Formula & Case & Theory & Remark & Result \\
\hline
a shorted capacitor of polar (Pca21) Hf0.5Zr0.5O2 (001) between Ta-ended TaN(111) electrodes & 8 cation planes thick, ordered alloy, rock-salt TaN strained to fit the film, abrupt single-domain model, polarization counted from cubic fluorite, with 1/2 F added for each outermost cation at its top interface, polarized toward the top interface, planes counted from the interface that the polarization points away from & r²SCAN+rVV10 & not checked against measurements; an electrode reconstructed & local density of states at the Fermi energy in cation plane 7 0.029 per eV per cation; local density of states at the Fermi energy in cation plane 8 0.13 per eV per cation \\
orthorhombic (Pca2_1) Hf0.5Zr0.5O2(001) ferroelectric capacitor with Ti-terminated TiN(111) electrodes at zero bias & 8 cation planes thick, ordered alloy, rock-salt TiN strained to fit the film, abrupt single-domain model, polarization counted from cubic fluorite, with 1/2 O removed and 1/2 F added for each outermost cation at its top interface, polarized away from the top interface, planes counted from the interface that the polarization points away from & r²SCAN+rVV10 & not checked against measurements; the film became distorted at an interface & local density of states at the Fermi energy in cation plane 7 0.063 per eV per cation; local density of states at the Fermi energy in cation plane 8 0.34 per eV per cation \\
Mo/o-ZrO2/Mo stack in short circuit ((001)-oriented Pca2_1 film, (110)-oriented metal) & 8 cation planes thick, bcc Mo strained to fit the film, abrupt single-domain model, polarization counted from cubic fluorite, polarized from bottom to top, with one O moved from the film's outermost layer into the electrode at the top interface, one per 80 Å², neutral cell, planes counted from the interface that the polarization points away from & r²SCAN+rVV10 & not checked against measurements & local density of states at the Fermi energy in cation plane 7 0.0095 per eV per cation; local density of states at the Fermi energy in cation plane 8 0.18 per eV per cation \\
metal-ferroelectric-metal stack of (111)-oriented Pca2_1 Hf0.5Zr0.5O2 and Pt(111) electrodes at zero bias & d = 10 cation planes, ordered cation sublattice, fcc Pt strained to be commensurate with the film, one domain, abrupt junctions, P referred to cubic fluorite and pointing toward higher plane numbers & r²SCAN+rVV10 & not checked against measurements; an electrode reconstructed & local density of states at the Fermi energy in cation plane 7 5.6e-06 per eV per cation; local density of states at the Fermi energy in cation plane 8 0.00012 per eV per cation; local density of states at the Fermi energy in cation plane 9 0.0023 per eV per cation; local density of states at the Fermi energy in cation plane 10 0.038 per eV per cation \\
shorted capacitor of tetragonal (P4mm) BaTiO3 (001) on SrO-ended SrRuO3(001) and under Ag(001) & 17 cation planes, TiO2-terminated, cubic perovskite SrRuO3 and fcc Ag electrodes strained to the film, abrupt single-domain model, P down, planes numbered from the top interface & r²SCAN+rVV10 & not checked against measurements & local density of states at the Fermi energy in cation plane 7 0.0054 per eV per cation; local density of states at the Fermi energy in cation plane 8 5.6e-05 per eV per cation; local density of states at the Fermi energy in cation plane 9 0.0028 per eV per cation; local density of states at the Fermi energy in cation plane 10 2.9e-05 per eV per cation; local density of states at the Fermi energy in cation plane 11 0.0014 per eV per cation; local density of states at the Fermi energy in cation plane 12 1.7e-05 per eV per cation \\
zero-bias junction of w-ZnO(0001) with Hf-terminated HfN(111) on both sides & 8 cation planes thick, rock-salt HfN strained to fit the film, single domain, planes counted from the interface that the polarization points away from & r²SCAN+rVV10 & not checked against measurements; an interface reacted & local density of states at the Fermi energy in cation plane 7 0.047 per eV per cation; local density of states at the Fermi energy in cation plane 8 0.18 per eV per cation \\
Mo/o-HfO2/Mo stack in short circuit ((001)-oriented Pca2_1 film, (110)-oriented metal) & 8 cation planes thick, bcc Mo strained to fit the film, abrupt single-domain model, polarization counted from cubic fluorite, with 1/2 H added for each outermost cation at its top interface, polarized toward the top interface, planes counted from the interface that the polarization points away from & r²SCAN+rVV10 & not checked against measurements & local density of states at the Fermi energy in cation plane 7 0.0071 per eV per cation; local density of states at the Fermi energy in cation plane 8 0.17 per eV per cation \\
wurtzite-phase ZnO(0001) film with top and bottom IrAl(110) electrodes shorted together & t = 8 cation planes, IrAl (CsCl type) strained to film, abrupt, single-domain, planes numbered along +P & r²SCAN+rVV10 & not checked against measurements; the electrode is strained by up to 6.5%; an electrode reconstructed & local density of states at the Fermi energy in cation plane 7 0.0045 per eV per cation; local density of states at the Fermi energy in cation plane 8 0.069 per eV per cation \\
Au/o-Hf0.5Zr0.5O2/Au stack in short circuit ((001)-oriented Pca2_1 film, (111)-oriented metal) & 8 cation planes thick, ordered alloy, fcc Au strained to fit the film, abrupt single-domain model, polarization counted from cubic fluorite, polarized from bottom to top, with one O moved from the film's outermost layer into the electrode at the bottom interface, one per 79 Å², neutral cell, planes counted from the interface that the polarization points away from & r²SCAN+rVV10 & not checked against measurements; an electrode reconstructed & local density of states at the Fermi energy in cation plane 7 0.0034 per eV per cation; local density of states at the Fermi energy in cation plane 8 0.054 per eV per cation \\
a shorted capacitor of polar (Pca21) Hf0.5Zr0.5O2 (001) between W(110) electrodes & 8 cation planes thick, ordered alloy, bcc W strained to fit the film, abrupt single-domain model, polarization counted from cubic fluorite, polarized from bottom to top, with one added H atom between cation planes 5 and 6 from the bottom, one per 79 Å², neutral cell, planes counted from the interface that the polarization points away from & r²SCAN+rVV10 & not checked against measurements & local density of states at the Fermi energy in cation plane 7 0.0081 per eV per cation; local density of states at the Fermi energy in cation plane 8 0.22 per eV per cation \\
a shorted capacitor of polar (Pca21) Hf0.5Zr0.5O2 (001) on Ti-ended TiN(111) and under Al(111) & 8 cation planes thick, ordered alloy, rock-salt TiN and fcc Al strained to fit the film, abrupt single-domain model, polarization counted from cubic fluorite, polarized away from the top interface, planes counted from the interface that the polarization points away from & r²SCAN+rVV10 & not checked against measurements; the top electrode is strained by up to 6.9%; an electrode reconstructed; the film became distorted at an interface & local density of states at the Fermi energy in cation plane 7 0.051 per eV per cation; local density of states at the Fermi energy in cation plane 8 0.32 per eV per cation \\